Calculations on orthorhombic ScAlO3(100) on cubic CdS(110) with r²SCAN+rVV10 yield a work of separation of 0.661 J/m², a shortest distance across of 2.18 Å and an interface dipole of -0.620 eV.

With r²SCAN+rVV10, we obtain for cubic MgAg(111) on trigonal CaMg2Bi2(0001) (remark: this method failed a lab check: work of separation) a work of separation of 1.55 J/m².

With r²SCAN+rVV10, we obtain for antiperovskite Ti3InN(111) on hexagonal MoSe2(0001) (remark: this method failed a lab check: work of separation) a work of separation of 1.30 J/m².

Calculations on cubic RbF(100) on cubic GaSb(100) with r²SCAN+rVV10 yield a work of separation of 0.372 J/m², a shortest distance across of 2.00 Å and an interface dipole of -3.08 eV.